Formula	Space group	Case	Functional	Gd IS (vs. SmPd<sub>3</sub> source) [mm/s]	Quadrupole coupling eQV_zz at the Gd site [mm/s]	Gd-site V<sub>zz</sub> [×10²¹ V/m²]	(V<sub>xx</sub> − V<sub>yy</sub>)/V<sub>zz</sub> at the Gd site
NH<sub>4</sub>GdP<sub>4</sub>O<sub>12</sub>	C2/c	Gd-155 Moessbauer spectrometry	DFT-r2SCAN	0.61	-2.08	-4.73	0.96